Computed values

According to HSE06 hybrid DFT, AlIn8As9 [R3m] (far pair) has a calculated widest gap in the density of states around E_F of 0.656 eV, a calculated E_LUMO − E_HOMO of 0.656 eV and a pair interaction energy E_int (negative values indicate attraction) of -0.053 eV.
According to vdW-DF, Sr2Sn2Bi(110) surface [No. 65] (13.1-Å-thick slab) has a mean density of states in a window of roughly ±0.2 eV centred on E_F of 0.406 states/eV per atom.
According to r2SCAN+rVV10, Au_Si in BaSi2 [No. 191] (12.5% Au doping) has a mean density of states in a window of roughly ±0.4 eV centred on E_F of 0.390 states/eV per atom.
According to DFT (PBEsol), YRh2Bi2(010) surface [No. 59] (7.1-Å-thick slab) has a surface energy per unit area of 0.9 J m⁻².
At the DFT (PBEsol) level, a (010)-oriented film of LuNi (thickness ≈ 8 Å) shows a mean density of states in a window of roughly ±0.2 eV centred on E_F of 0.723 states/eV per atom.
According to DFT-LDA, Li_Sn in IrSn2 [No. 225] (site fraction 1/16) has a mean density of states in a window of roughly ±0.4 eV centred on E_F of 0.503 states/eV per atom.
According to BEEF-vdW, Na_Hf in HfMoCr4 [No. 216] (site fraction 1/4) has a mean density of states in a window of roughly ±0.4 eV centred on E_F of 0.889 states/eV per atom.
According to PET-OMat-S (machine-learned potential), Ge_Al in HfRh4Zn2Al [No. 123] (site fraction 1/4) has an energy of substitution of 0.8 eV.
According to DFT-LDA, the (110) surface of Pd3Te2 [Cmcm] (7.4 Å film) (remark: doubtful: it includes the strain energy of another functional's geometry) has a surface energy per unit area of 1.0 J m⁻².
At the rVV10 level, a sheet of TiSnSe2Te2 [P2/m] (2 layers) shows a cleavage energy of 0.5 J m⁻².
According to MVS, Sc2Sn5Ge [Amm2] has a mean density of states in a window of roughly ±0.4 eV centred on E_F of 0.315 states/eV per atom.
According to OFR2, VMo2TaS8 [Pmm2] (remark: doubtful: the cells may be in different spin or electronic states, so their differences needn't come from the stated change) has a mean density of states in a window of roughly ±0.4 eV centred on E_F of 0.508 states/eV per atom.
According to optB86b-vdW, Sb substituting for Ge in Mg3CuAl3Ge2 [P31m] (1 in 6) has a mean density of states in a window of roughly ±0.4 eV centred on E_F of 0.281 states/eV per atom.
According to DFT (PBEsol), KNa2YBr6 [No. 146] (remark: doubtful) has a hole effective mass (harmonic mean over directions) of 1.443 mₑ.
At the vdW-DF2 level, a neutral Se vacancy (site 5 of 5) in Hf2TaSSe5 [P3m1] (36-atom cell, from the pure elements) (remark: doubtful: it includes the strain energy of another functional's geometry) shows a formation energy E_f of 3.0 eV.
According to DFT (PBEsol), YNiSn(10-10) surface [No. 189] (12.5-Å-thick slab) has a mean density of states in a window of roughly ±0.2 eV centred on E_F of 0.650 states/eV per atom.
According to r2SCAN meta-GGA, Fe2Co2Ni(11-20) surface [No. 160] (6.2-Å-thick slab) has a surface energy per unit area of 2.4 J m⁻².
At the DFT-LDA level, neutral V_Ta (site 3 of 3) in Ta3Mo [No. 139] (Mo-rich limit, 32-atom supercell) (remark: doubtful: it includes the strain energy of another functional's geometry) shows a formation energy E_f of 3.1 eV.
According to PET-OMat-S (machine-learned potential), Cd_Co in fcc Co (site fraction 1/27) has an energy of substitution of 1.3 eV.
At the PET-MAD-S 1.6 (machine-learned potential) level, HfZrTi2S8 [No. 2] (remark: doubtful: it includes the strain energy of another functional's geometry) shows a formation energy of -1.7 eV/atom.
At the r2SCAN meta-GGA level, Re substituting for Sn in Ruddlesden-Popper Ba2SnO4 [I4/mmm] (1 in 5) shows a total magnetization of the cell of 3 μ_B.
At the DFT (PBEsol) level, Ru4Sb3AsS4 [No. 1] shows a calculated energy band gap of 0.7 eV.
At the MACE-MPA-0 (machine-learned potential) level, HgAlSCl [No. 156] shows an elastic constant C44 of 1.37 GPa and a Poisson's ratio from the Hill-averaged bulk and shear moduli of 0.330.
At the AM05 level, neutral B_i in Sr5Cu2O8 [No. 139] (45 atoms per supercell) shows a calculated E_LUMO − E_HOMO of 0.000 eV.
According to r2SCAN meta-GGA, BiSO(100) surface [No. 139] (5.9-Å-thick slab) has a mean nearest-neighbour distance of 2.165 angstrom, a vertical distance between the film's topmost and bottommost nuclei of 3.919 angstrom and a shortest interatomic distance d_min of 2.056 angstrom.
At the HSE06 hybrid DFT level, Cd4HgSe2Te3 [No. 160] shows a calculated direct band gap of 0.704 eV.
According to r2SCAN meta-GGA, a neutral Pd vacancy in Co4PdNi [P-6m2] (54-atom cell, from the pure elements) has a formation energy E_f of 0.9 eV.
At the r2SCAN meta-GGA level, a (010)-oriented film of Ba2PtAuAl4 (≈8-Å-thick layer with the outermost Al substituted by In, indices in the ordered crystal's lattice basis) shows a WF of 3.7 eV.
According to r2SCAN+rVV10, Na substituting for Ca in CaB2C2 [I4/mcm] (1 in 8) has a calculated widest gap in the density of states around E_F of 0.811 eV and a calculated E_LUMO − E_HOMO of 0.000 eV.
At the HSE12s level, In_Si in Fe6CSi2 [No. 189] (site fraction 1/6) shows a total magnetization of the cell of 57.99 μ_B and a largest atomic spin magnetic moment of 3.415 μ_B.
At the DFT (PBEsol) level, neutral In_Ag in Ca2AgIn5 [No. 139] (32-atom cell, chemical potentials of the pure elements) shows a formation energy E_f of -0.4 eV.
According to DFT (PBEsol), BaMnAs2O8(100) surface [No. 12] (4.0-Å-thick slab) (remark: not the ground state) has a surface energy per unit area of 1.2 J m⁻².